Simulation summary

orthorhombic Al₃PAs₂ (space group Imm2, No. 44) by PBE => formation enthalpy -0.53 eV atom⁻¹
CdSnO2 (space group P4mm) by MACE-MPA-0 (machine-learned potential) (remark: doubtful: it includes the strain energy of another functional's geometry) => formation enthalpy -1.11 eV atom⁻¹
Hf2ZrNbO8 (space group R3m) by r2SCAN+D3(BJ)-ATM (remark: doubtful: it includes the strain energy of another functional's geometry) => formation enthalpy -3.43 eV atom⁻¹
tetragonal ordered Ti₃Ga₀.₅Al₀.₅C (space group P4/mmm, No. 123) by PBE (remark: doubtful: it includes the strain energy of another functional's geometry) => formation enthalpy -0.64 eV atom⁻¹
CuNiO2 (space group Pmmm) by PBE (remark: doubtful) => formation enthalpy -0.55 eV atom⁻¹
tetragonal FeCo₂Ni intermetallic (space group P4/mmm, No. 123) by RPBE => formation enthalpy 0.01 eV atom⁻¹
tetragonal ordered CaZr₀.₅Ti₀.₅O₃ (space group P4/mmm, No. 123) by r²SCAN (remark: doubtful: it includes the strain energy of another functional's geometry) => formation enthalpy -3.41 eV atom⁻¹
orthorhombic RuGe₂ (ruthenium germanide) (space group Cmce, No. 64) by revTPSS (remark: doubtful: it includes the strain energy of another functional's geometry) => formation enthalpy -0.18 eV atom⁻¹
tetragonal ordered Ga₀.₈Al₀.₂N (space group I-4, No. 82) by WC (remark: doubtful: it includes the strain energy of another functional's geometry) => formation enthalpy -0.68 eV atom⁻¹
monoclinic MnTa₂W₂Cr intermetallic (space group C2/m, No. 12) by PBEsol => formation enthalpy -0.02 eV atom⁻¹
Hf3Co3Ge2Si (space group P-6) by PBEsol => formation enthalpy -0.76 eV atom⁻¹
cubic NiGe (nickel germanide) (space group Pm-3m, No. 221) by MACE-MPA-0 (machine-learned potential) => formation enthalpy -0.05 eV atom⁻¹
orthorhombic WMn intermetallic (space group Cmmm, No. 65) by PBEsol (remark: doubtful: it includes the strain energy of another functional's geometry) => formation enthalpy 0.14 eV atom⁻¹
tetragonal ZrTa intermetallic (space group P4/mmm, No. 123) by PBE => formation enthalpy 0.21 eV atom⁻¹
Sc2SiO5 (space group Cmc21) by PBEsol => formation enthalpy -3.23 eV atom⁻¹
cubic Sr₂TaTiO₆ (strontium tantalum titanium oxide) (space group Fm-3m, No. 225) by r²SCAN (remark: doubtful: it includes the strain energy of another functional's geometry) => formation enthalpy -3.38 eV atom⁻¹
Al2PAs (space group R3m) by r2SCAN+D3(BJ) => formation enthalpy -0.66 eV atom⁻¹
KYNb2O6 (space group P4/mmm) by PBE => formation enthalpy -2.65 eV atom⁻¹
orthorhombic MgZn₂O₃ (magnesium zinc oxide) (space group Imm2, No. 44) by PBE+D3 => formation enthalpy -1.84 eV atom⁻¹
tetragonal GeSb₂Te₄ (space group I-4m2, No. 119) by PBE (remark: doubtful: it includes the strain energy of another functional's geometry) => formation enthalpy 0.01 eV atom⁻¹; vs lab value: GeSb2Te4 (phase not stated): formation enthalpy -92 kJ/mol
Ni4GeSi3 (space group Pm) by PBEsol => formation enthalpy -0.53 eV atom⁻¹
Ti2SiPb (space group P-6m2) by rev-vdW-DF2 (remark: doubtful: it includes the strain energy of another functional's geometry) => formation enthalpy -0.13 eV atom⁻¹
orthorhombic Sn₂BiNbO₆ (tin bismuth niobium oxide) (space group Amm2, No. 38) by PBEsol => formation enthalpy -1.67 eV atom⁻¹
TaNbNi2Al4 (space group Cm) by PBEsol => formation enthalpy -0.24 eV atom⁻¹